DFT results

Calculations on the (1 1 0) surface plane of Ti2VPd intermetallic (space group P4/mmm, No. 123) with r²SCAN yield a surface energy σ of 2.0 J m⁻².

Calculations on the (1 1 0) surface plane of gallium bismuth phosphide (Ga2BiP) (space group I-42d, No. 122) with r²SCAN yield a surface energy σ of 0.6 J m⁻².

Calculations on the (110) surface of defect chalcopyrite CdIn2Se4 (space group I-4) with r²SCAN+rVV10 (remark: may be polar) yield a surface energy σ of 0.7 J m⁻².

Calculations on the (1 1 1) surface plane of lanthanum silver antimonide (LaAg2Sb2) (space group Cmcm, No. 63) with r²SCAN+rVV10 yield a surface energy σ of 1.0 J m⁻².

With r²SCAN, we obtain for the (11-24) surface plane of hafnium chromium boride (HfCrB4) (space group P6/mmm, No. 191) a surface energy σ of 2.7 J m⁻².

Calculations on the (1 1 0) surface plane of Hg2SnGeAs4 (space group I-4, No. 82) with r²SCAN+rVV10 yield a surface energy σ of 0.6 J m⁻².

With r²SCAN+rVV10, we obtain for the (13-3) surface of MgZn2Se3 (space group Cc) a surface energy σ of 0.6 J m⁻².

With r²SCAN, we obtain for the (0 0 1) surface plane of scandium copper silicide (Sc3Cu4Si4) (space group Immm, No. 71) a surface energy σ of 1.8 J m⁻².

With r²SCAN, we obtain for the (01-15) surface of CaIn5O8 (space group R-3m) (remark: perhaps lowered by a distortion) a surface energy σ of 0.8 J m⁻².

Calculations on the (1 0 0) surface plane of rock-salt scandium monosulphide with r²SCAN yield a surface energy σ of 0.6 J m⁻².

Calculations on the (0 0 1) surface plane of thallium cerium selenide (Tl2CeSe3) (space group P21/m, No. 11) with r²SCAN+rVV10 yield a surface energy σ of 0.2 J m⁻².

With r²SCAN+rVV10, we obtain for the (100) surface of Sb2Te3 (space group Pnma) a surface energy σ of 0.2 J m⁻².

Calculations on the (0 0 1) surface plane of barium tantalum oxide (Ba5Ta2O10) (space group Cmc21, No. 36) with r²SCAN (remark: may be polar) yield a surface energy σ of 1.2 J m⁻².

With r²SCAN, we obtain for the (11-21) surface of Tb2NiSi3 (space group P6/mmm) (no spin) a surface energy σ of 1.5 J m⁻².

With PBEsol, we obtain for the (0 1 0) surface plane of Sc3SeS2 (space group Immm, No. 71) a surface energy σ of 0.5 J m⁻².

Calculations on the (10-10) surface plane of chromium uranium oxide (Cr2UO6) (space group P-31m, No. 162) with r²SCAN yield a surface energy σ of 1.7 J m⁻².